Computed values

Crystal; Symmetry; System; Theory; Remark; Result
Al-terminated θ-CuAl2(110) under a thin melt-quenched Ru layer; -; layer of 30 atoms per nm², mean of 2 samples, cut with its top layer 1.35 Å above the next (Al) layer, termination variant 1, 163 Å² surface cell; r²SCAN + Boltzmann transport; "this method missed its lab check on pure metals; a learned potential made the layer; so thin a layer can crystallize, which makes the result depend on the cell"; "drift-momentum loss fraction 1 − p on electron scattering (specular = 0) 0.895; one surface's contribution to (ρ − ρ0)d in a thick film, averaged over all current directions 11.73 μΩ cm nm; one surface's contribution to (ρ − ρ0)d in a thick film with current along [001] 11.12 μΩ cm nm; one surface's contribution to (ρ − ρ0)d in a thick film with current along [1-10] 12.33 μΩ cm nm"
InGaZnO4 (amorphous, low density, 4.75 g/cm³); -; O atom (bonded to 2 In and 2 Zn at 1.99 to 2.24 Å), defect-free, quenched sample 7; DFT (r2SCAN); "such values missed their lab check; a learned potential made the glass; the sign means little, as η is near 1"; "NQCC C_Q for ¹⁷O -1.39 MHz; quadrupolar asymmetry parameter ηQ 0.97"
baddeleyite-type HfO2; -; Mg incorporated on the Hf sublattice complexed with the O vacancy, in its lowest form at each charge; DFT (r2SCAN); not checked against measurements; "lowest principal elastic dipole moment at charge -2 and EF = Ev (positive sign: defect expands the lattice) -4.4 eV; intermediate principal value of the force dipole tensor (elastic dipole, positive for dilation of the crystal) in the -2 charge state, EF at the valence band top -2.5 eV; highest principal component of the elastic dipole tensor, P_max (charge state -2, Fermi level at the valence band maximum, positive for expansion of the host) 6.5 eV"
Au3In3Sr; Pmmn, #59; r2SCAN structure, axes a < b < c; LAK; -; "resistivity–mean free path product for transport along a, constant-λ approximation 14.2 ×10⁻¹⁶ Ω m²; ρλ along the b axis at constant λ 18.4 ×10⁻¹⁶ Ω m²; (ρ₀λ)_c, constant mean free path 25.9 ×10⁻¹⁶ Ω m²; ρλ product (constant mean free path, from the direction-averaged conductivity) 18.4 ×10⁻¹⁶ Ω m²"
S-covered Al(111) at a coverage of 14.5 S atoms/nm², starting from the clean surface; -; 0.83 nm² cell; r²SCAN+rVV10; a rebuilt layer, which a real surface needn't reach; "average Bader charge on added S atoms coordinated to 3 Al -1.59 e; average S-Al distance for added S with 3 bonded Al neighbors 2.344 Å"
Ru(0001) (clean surface); -; inhibitor layer of trichloro(propyl)silane (bound by Si(nPr)Cl3 → SiC3H7Cl* + 2 Cl*), 1.57 nm² cell; optB88-vdW//r²SCAN+rVV10; "r2SCAN+rVV10 missed its lab check on layers' densities and losses; the first product reacted further"; "reaction energy per added molecule from 0 to 0.6 per nm² -3.65 eV; reaction energy per added molecule from 0.6 to 1.3 per nm² -3.59 eV; reaction energy per added molecule from 1.3 to 1.9 per nm² -2.78 eV"
hydroxylated monoclinic ZrO2(-111), with 4.5 bridging OH per nm²; -; etch step *Zr + *OH + HF(g) + NH3(g) → *Zr-F + H2O(g) + NH3(g) (HF turning OH into H2O, with NH3 as the proton's relay), 1.33 nm² cell; r²SCAN+rVV10; -; d(Zr–F) of the new bond in the product 1.98 Å
MoSi2; I4/mmm, #139; C11b structure, in tension along [111], other stresses relaxed; DFT (r2SCAN); -; lowest vibrational frequency of a small supercell strained 10% in tension (rigid translations removed, imaginary shown as negative) 2.55 THz
β-N4Si3; -; Y incorporated on the Si sublattice, charge -2, spin 1/2, about Cs symmetry, nucleus: Y with 5 N at 2.11 to 2.75 Å, part of the defect and with the most spin; r²SCAN on HSE06 geometries; this charge is never the stable one; ∫(ρ↑ − ρ↓) dV over the atom's Voronoi cell 0.229 electrons
intermediate in the aqueous cleavage of the Zr-N bond of ZrF3-NHZr(OH)3 (a cluster model of the oxidised surface of a nitride of Zr) by HF with H3O⁺; -; "3 further explicit waters, etchant at 1 mol/L, its parts already together, a path on which the metal first binds the new group; at this point: with the bond whole and a new group other than water on the metal"; ωB97M-V/SMD//B3LYP-D4; -; "WBI(Zr–N_leaving) 0.42; partial charge on the central Zr from IAO population analysis 1.90 e; net atomic charge of the leaving N from IAO population analysis -0.99 e; Wiberg bond index of the newly formed Zr–O bond 0.34"
bare C54 TiSi2(001) surface; -; "reaction Ru(tmm)(CO)3 → Ru(tmm)(CO)2* + CO* (Ru(tmm)(CO)3 = tricarbonyl(trimethylenemethane)ruthenium) at a full inhibitor layer of pyridine (bound by pyridine → C5H4N* + H*; 3.8 per nm²), 1.57 nm² cell"; r²SCAN+rVV10; "not checked against measurements; the slab has a lower form"; energy change of reaction from isolated reactants to adsorbed products -0.51 eV
Ti single atom + V_S(top) in free-standing GaS monolayer; -; where it lands from above, in a periodic sheet of 63 atoms; r²SCAN+rVV10; -; "E_HOMO − E_vac (atom side) -5.11 eV; absolute LUMO level on the vacuum scale, atom side -3.98 eV"
interstitial O at the asymmetric 35.4° grain boundary (1 -4 1)/(-11 -4 5) (Σ27) in bcc W; -; site ranked 12 of 88 from the most stable by a learned potential, 0.78 solute atoms per nm²; LAK + Landauer transport; the same calculation in r2SCAN missed its lab check on pure metals' clean boundaries; "solute-induced increase in specific grain boundary resistance -0.060 fΩ m²; ASR (area-specific resistance) 1.60 fΩ m²; electron reflection coefficient R (mean), (1 -4 1) side incidence 55.3 %; electron reflection coefficient R (mean), (-11 -4 5) side incidence 53.6 %; G/A (Landauer) 0.3412 ×10¹⁵ S/m²"
BN; F-43m, #216; Si incorporated on the B sublattice complexed with interstitial H, charge 0, atom: B with 4 N at 1.57 to 1.60 Å, 1.6 Å from the defect; DFT (r2SCAN); -; "net Bader charge on B in the ground state 2.19 e; Δq_Bader(B) relative to the pristine bulk 0.00 e"
wet-etch step in which H3PO4 in water breaks the In-N bond of the InN cluster model In(OH)2(H2O)-NHIn(OH)2(H2O); -; 3 further explicit waters, etchant at 1 mol/L, a path on which the metal first binds the new group; LC-ωPBE-D3(BJ)/SMD//B3LYP-D4; "this method missed its lab check; includes the metal's uptake of water; the metal may hold too few waters; forms with a further bridge, which can be much lower, were left out"; relative Gibbs energy of the post-reaction complex (25 °C, separated reactants as zero) -79.2 kJ/mol
gas-phase reaction of CuI with H2 giving the oxidative-addition product CuH2I; -; -; transition-state theory with Eckart tunneling on PBE0-D3(BJ)//ωB97X-D3(BJ); "the same calculation in ωB97M-V missed its lab check on rates; needs a change of spin, so may be far slower; may be far slower at low pressure; a path in another spin may be far faster"; "log10 of the triplet-channel high-pressure limiting rate coefficient in cm³ molecule⁻¹ s⁻¹ at 100 °C -51.0; log10 of the triplet-channel high-pressure limiting rate coefficient in cm³ molecule⁻¹ s⁻¹ at 200 °C -42.4; log10 of the triplet-channel high-pressure limiting rate coefficient in cm³ molecule⁻¹ s⁻¹ at 300 °C -36.7; log10 of the triplet-channel high-pressure limiting rate coefficient in cm³ molecule⁻¹ s⁻¹ at 400 °C -32.7"